Computed values

Crystal, Symmetry, System, Theory, Remark, E_surf [J m⁻²], observed
(1 0 1) ThCr2Si2-type Rh2BaAs2 surface, -, d_slab = 3.8 Å, PET-MAD-S 1.6 (machine-learned potential), -, 0.97, -
(1 0 0) TiYGe surface, "P4/nmm, No. 129", d_slab = 8.0 Å, PET-OMat-S (machine-learned potential), -, 1.45, -
(1 0 0) GeSc2Se2Te2 surface, "Imm2, No. 44", d_slab = 8.6 Å, PBE, -, 0.21, -
HAlO2, Pa-3, "(001) surface, 7.1 Å film", PBE, doubtful: it includes the strain energy of another functional's geometry, 0.72, "HAlO2 (boehmite, Cmcm): mean surface energy 0.5 J/m²"